First-principles data

reaction Ta(NH)* → Ta* + NH* on N-terminated ε-TaN(10-11) by rev-vdW-DF2 (remark: the saddle has no imaginary mode on a rigid slab; the barrier may be far too high, as the path may not begin at the reactant's lowest pose) → stretched Ta-N bond length in the TS geometry (bond breaking) 3.24 angstrom, transition-state net Bader charge of the adsorbate -0.24 e, zero-point energy correction to the forward activation energy -0.02 eV